First-principles data

PBEsol gives a neutral Au vacancy in Y3AuAl3Si2 [P31m] (54-atom cell, from the pure elements) a defect formation energy of 1.45 eV. PBEsol gives a neutral Sc-on-Sb antisite defect (site 1 of 2) in Sc4Sb2PS [P2/m, #10] (32-atom cell, from the pure elements) a defect formation energy of 3.37 eV. r2SCAN gives a neutral He interstitial defect in HfAuAl [P31m, #157] (27-atom cell, from the pure elements) a defect formation energy of 2.73 eV. OFR2 predicts that a neutral Pt-on-Nb antisite defect (8-fold site) in Nb5Pt3O [P63/mcm, #193] (36-atom cell, from the pure elements) (remark: doubtful: it includes the strain energy of another functional's geometry) has a defect formation energy of 0.48 eV. HSE06 predicts that a neutral Cu self-interstitial in SrCa2CuF8 [P-1, #2] (36-atom cell, from the pure elements) (remark: doubtful: it includes the strain energy of another functional's geometry) has a defect formation energy of 2.59 eV. r²SCAN+SOC predicts that a neutral Zr-site vacancy in a sheet of ZrCl (36-atom cell, Zr-rich) (remark: doubtful: it includes the strain energy of another functional's geometry) has a defect formation energy of 2.77 eV. HSE06 predicts that a neutral O-site vacancy (next to 2 Ir) in pyrochlore Lu2Ir2O7 (44-atom cell, from the pure elements) (remark: doubtful: it includes the strain energy of another functional's geometry) has a defect formation energy of 3.09 eV. PET-OMAD-S (machine-learned potential) predicts that a neutral Mg-on-Pt antisite defect (next to 4 Mo and 8 Pt) in MgMoPt6 [P4/mmm, #123] (32-atom cell, from the pure elements) has a defect formation energy of -0.06 eV. WC predicts that a neutral Na-site vacancy in CsKNa2Te2 [P4mm, #99] (24-atom cell, from the pure elements) (remark: doubtful: it includes the strain energy of another functional's geometry) has a defect formation energy of 2.53 eV. BEEF-vdW gives a neutral Bi interstitial in In10Sn4Bi [I4/m] (30-atom cell, from the pure elements) (remark: doubtful: it includes the strain energy of another functional's geometry) a defect formation energy of -1.13 eV. r2SCAN gives a neutral Al-site vacancy (site 1 of 4) in ScInAl2N4 [P3m1, #156] (48-atom cell, from the pure elements) (remark: doubtful: the cell, or its vacuum, may be too small for this result) a defect formation energy of 8.41 eV. PBEsol predicts that a neutral Ir-site vacancy in TaMoIr2 [P4/mmm, #123] (32-atom cell, from the pure elements) has a defect formation energy of 3.81 eV.